First-principles data

When C_O in AlGeO3 (space group P-31m) (growth conditions giving the lowest defect formation energy) is calculated with r²SCAN with HSE06 band edges, the formation energy (charge +4, Fermi level at VBM) is 2.75 eV, the formation energy (charge +3, Fermi level at VBM) is 3.06 eV, the formation energy (charge +2, Fermi level at VBM) is 2.80 eV, the formation energy (charge +1, Fermi level at VBM) is 4.00 eV, the formation energy (charge 0, Fermi level at VBM) is 5.47 eV and the formation energy (charge -1, Fermi level at VBM) is 8.61 eV.

We ran r2SCAN on the (110) face of marcasite-type ruthenium diantimonide (Sb termination above Sb and 2 Ru, from the bulk band edges) and found that its EA is 4.46 eV.

When Mg_Ga in CaLaGa3S7 (space group P2_1) (crystallographic site 2a located at 0.51, 0.15, 0.76) is calculated with r²SCAN with HSE06 band edges, the unpaired electron count at charge +1 is 0.00, the unpaired electron count at charge 0 is 1 and the unpaired electron count at charge -1 is 0.00.

We ran r²SCAN+U on a random alloy of Sr6YMn0.75Sc0.25(BO3)6 (space group P-1) and found that its average sphere-integrated spin moment magnitude per Mn atom is 3.40 μB.

When the (010) face of Cu2CdSiSe3S (space group Cm) (Cu termination above Se, from the bulk band edges) is calculated with HSE06, the EA is 4.34 eV.

We ran r²SCAN+rVV10 with HSE06 band edges on F_O in C8H8O2 (space group P2_1/c) (crystallographic site 4e, x/a = 0.11, y/b = 0.05, z/c = 0.87) and found that its (1+/1−) charge transition level above the VBM is 1.84 eV and its (1+/1−) charge transition level below the CBM is 1.85 eV.

We ran HSE06 on C_O in rutile tin dioxide (space group P4_2/mnm) (remark: C_O(+4) may not be converged; the host may rearrange around C_O(+4)) and found that its metastable (5+/4+) charge transition level above the VBM is 0.94 eV, its metastable (5+/4+) charge transition level below the CBM is 1.90 eV, its metastable (4+/3+) charge transition level above the VBM is 2.09 eV and its metastable (4+/3+) charge transition level below the CBM is 0.75 eV.

When O on N's site next to interstitial F in wurtzite GaN (space group P63mc) is calculated with r2SCAN (remark: O_N–F_i(+2) can rearrange into a lower defect), the metastable (2+/1+) charge transition level above the VBM is -0.51 eV.

We ran r2SCAN on neutral V_Sn in ordered MgSn0.5Ge0.5N2 (space group Pmn2_1) (Sn-rich limit) (remark: ends as N on Sn's site beside a vacancy of N) and found that its energy of formation is 6.82 eV.

We ran r²SCAN+rVV10 on the (100) face of thallium carbonate (space group C2/m) (Tl termination above Tl and CO3, from the bulk band edges) and found that its EA is 2.35 eV.

We ran r²SCAN+U on the (001) face of Sr2Ni(SeO3)3 (space group P-1) (O termination above Se, O, O and O) and found that its magnetization integrated within the sphere around each topmost Ni atom is 1.66 μB.

We ran r²SCAN with HSE06 band edges on Ge on As's site in BeGeAs2 (space group I-42d) and found that its acceptor ionization energy (0/1−) is 0.24 eV and its (0/1−) charge transition level below the CBM is 1.06 eV.

When the (100) face of LaNiSb (space group F-43m) (Ni termination above LaSb, from the bulk band edges) is calculated with r2SCAN, the ionisation energy is 3.92 eV.

When the (101) face of gugiaite (Ca2BeSi2O7) (O termination above Ca, 2 O, Si and BeO) is calculated with r2SCAN, the calculated surface band gap is 4.77 eV.

When a nearest-neighbor Sr_Hf–H_i pair in hafnium oxide (space group Pca2_1) is calculated with PBE0 (remark: the host may rearrange around Sr_Hf–H_i(+2); the host may rearrange around Sr_Hf(+1)), the pairing energy (energy released on pairing) for (Sr_Hf–H_i) (q = +2) formed from Sr_Hf (q = +1) + H_i (q = +1) is 0.11 eV.

We ran r²SCAN with HSE06 band edges on Ta on Mo's site in MoO3 (space group P63/m) and found that its luminescence band width at 300 K for capture of an electron by the defect with charge 0 is 0.78 eV.

We ran HSE06 on the (110) face of ordered InAs0.75P0.25 (space group P-43m) (In2As2 termination above In2AsP, from the bulk band edges) and found that its ionisation energy is 5.30 eV.

When MnFeTe2 (space group P-4m2) is calculated with r²SCAN+rVV10, the first-neighbor distance r(Fe–Te) is 2.68 Å and the first-neighbor distance r(Mn–Te) is 2.68 Å.

We ran r2SCAN on the (001) face of SrRuO4 (space group I4_1/a) (2 O termination above SrRu) and found that its E_surf is 0.49 J/m^2.

When C on B's site next to S on N's site in BN (space group F-43m) is calculated with PBE0 (remark: C_B–S_N(0) can rearrange into a lower defect; C_B–S_N(-2) can rearrange into a lower defect; C_B–S_N(-2) has rearranged away from the named sites; C_B–S_N can rearrange into a lower defect), the (0/2−) charge transition level above the VBM is 6.01 eV.

When the (102) surface of MgZn3S4 (space group I-42m) (ending in MgZn3S4 over MgZn3S4, from the bulk band edges) is calculated with r2SCAN, the EA is 3.45 eV.

We ran HSE06 on a nearest-neighbor As_Si–S_O pair in α-quartz silica (space group P3_221) (remark: shallow levels aren't counted) and found that its highest stable charge state q_max is 1 e and its lowest stable q is -1 e.

When Cu_Zn in zinc blende ZnSe is calculated with r²SCAN with HSE06 band edges (remark: further charges may be stable), the acceptor ionization energy (0/1−) is 1.12 eV and the (0/1−) charge transition level below the CBM is 1.29 eV. Measurements on ZnSe (F-43m) find a defect level above the valence band of 650 meV (for Cu, acceptor) and a defect level below the conduction band of 1.98 eV (single crystal, for Cu, acceptor, Cu on Zn site, singly negative to neutral).

When the (101) surface of Ba3In2O6 (space group I4/mmm) (ending in InO over O, from the bulk band edges) is calculated with r2SCAN, the ionisation energy is 4.44 eV.

When a random alloy of BaMo0.5Sn0.5(PO4)2 (space group P-1) is calculated with r²SCAN+U, the ΔHf is -2.69 eV atom⁻¹.

We ran HSE06 on the (11-20) face of NaTb(SO4)2·H2O (space group P3_121) (3 O termination above O2H2, from the bulk band edges) (remark: 4f levels left out) and found that its ionisation energy is 9.12 eV.

We ran r²SCAN+rVV10 on InIrF6 (space group C2/m) and found that its exfoliation energy is 21.5 meV/Å^2, its energy cost per atom of exfoliating a layer is 70 meV/atom and its single-layer ionisation potential is 6.72 eV.

When a random alloy of Lu2Ru0.75Ti1.25O7 (space group Fd-3m) is calculated with r2SCAN, the average Ru–O nearest-neighbor distance is 1.99 Å and the average Ti–O nearest-neighbor distance is 1.95 Å.

We ran HSE06 on a random alloy of Zr0.375Hf0.625SiO4 (space group I4_1/amd) and found that its calculated band gap with SOC is 6.61 eV.

When the (10-10) face of ZnFeIrO6 (space group P-31c) (FeO2 (out of FeIrO4) termination above IrO2 (out of FeIrO4) and Zn2O4) is calculated with r2SCAN, the magnetization integrated within the sphere around each topmost Fe atom is 2.76 μB and the magnetization integrated within the sphere around each topmost Ir atom is 0.84 μB.

When V_Nb in Nb2S9 (space group P-1) (Wyckoff position 2i (0.41, 0.4, 0.36)) is calculated with r²SCAN+rVV10 with HSE06 band edges (remark: further charges may be stable; From another starting structure this defect rearranged the whole cell, so a lower form exists, its energies are upper limits, and its levels may be wrong), the unpaired electron count at charge +1 is 0.00, the unpaired electron count at charge -1 is 0.00 and the unpaired electron count at charge -2 is 1.

We ran r2SCAN on the (110) face of TbPt4In (space group F-43m) (a half-occupied layer of Pt termination above TbPt2In) and found that its perpendicular relaxation of the outermost platinum atoms away from the slab's central plane is -0.30 Å.